Computed values

ScCuBeP2 (P3m1, #156) by r²SCAN, from the Fermi surface → mean plasma frequency 0.90 eV